DFT results

conversion of the ring species cyclo[C(CH2CH3)CH2CH2CH2CH]* to cyclo[C(CH2CH3)CH2CH2CHCH]* with release of H* onto Al/Ir-terminated IrAl(110) by r2SCAN+rVV10//rev-vdW-DF2 (remark: not checked against measurements) -> reaction energy E_rxn, non-interacting separate adsorbates -0.25 eV
an extra Cu atom in amorphous Cu50Zr50, relaxed from the largest voids, mean over sites by PBEsol on r2SCAN geometries (remark: the same calculation in r2SCAN missed its lab check; a learned potential made the glass; other atoms move most in some hops; single hops understate the barrier to diffusion) -> lowest barrier for a single hop 0.73 eV
4H-SiC(0001) with single-bilayer steps and hydrogen passivation everywhere but the reaction site, reaction SiH4(g) → SiH3* + H* (dissociative adsorption; SiH3 goes to the C atom and H to the Si atom) at an atom of a step's edge and a top atom bonded to it (bare C and bare Si), 2.62 nm² cell by transition-state theory on rev-vdW-DF2//r2SCAN+rVV10 (remark: r2SCAN+rVV10 missed its lab check on barriers) -> common logarithm of the barrier-crossing frequency per free site, in s⁻¹, from the gas at 1 Torr and 1100 °C 2.9, common logarithm of the barrier-crossing frequency per free site, in s⁻¹, from the gas at 1 Torr and 1350 °C 2.9, common logarithm of the barrier-crossing frequency per free site, in s⁻¹, from the gas at 1 Torr and 1600 °C 2.9, log k (base 10, s⁻¹) referenced to the adsorbed state, T = 1100 °C 10.7
Zr-substituted In2O3 (Ia-3, 6.25% of the In sublattice, dopant concentration 1.9×10²¹ cm⁻³), periodic array of neutral dopants, site beside 6 O, at the undoped r2SCAN lattice, site symmetry 2 by r2SCAN (remark: not checked against measurements; another form is close in energy, and other methods may prefer it) -> mean Zr nearest-neighbour bond length 2.120 Å, shortest distance from Zr to an atom in its first coordination shell 2.068 Å, longest Zr nearest-neighbor bond length 2.201 Å, Zr offset from the regular lattice position 0.01 Å, average nearest-neighbor distance of the replaced atom in the undoped crystal 2.189 Å, mean normal strain (εxx + εyy + εzz)/3 on freeing the cell 0.290 %